Crystal; System; Theory; Remark; ΔV_vac relative to the unmodified surface, referenced to the bulk-like potential in the slab interior [eV]
hydroxylated monoclinic ZrO₂(001) with 7.5×10¹⁴ bridging OH/cm², after adsorbing 0.9×10¹⁴ HF/cm²; lateral cell area of 1.07 nm²; rev-vdW-DF2//r2SCAN+rVV10; -; 0.05
fluorinated anatase TiO₂(101) with 5.2 terminal and 5.2 bridging F per nm², after replacement of 3.4 O per nm² by 2 F each; lateral cell area of 1.16 nm²; r2SCAN+rVV10; a rebuilt layer, which a real surface needn't reach; 0.10
a rearranged form of hydroxylated tetragonal SrTiO3(001), SrO-ended, with OH that bridge two Sr and lattice OH, after adsorbing 0.8 HF per nm²; 1.21 nm² cell; r2SCAN+rVV10; a rebuilt layer, which a real surface needn't reach; 0.08
a rearranged form of α-cristobalite SiO2(101) with NH2, after replacing 2.5 NH2 per nm² by F; 1.63 nm² cell; rev-vdW-DF2//r2SCAN+rVV10; the surface is metastable, as it has a lower form; 1.22
(101̄0) surface of GaN, capped with one NH₂ per top-layer Ga and one H per top-layer N, in which 2.0 NH₂ per nm² have been replaced by Br; lateral cell area of 0.99 nm²; r2SCAN+rVV10; -; 0.86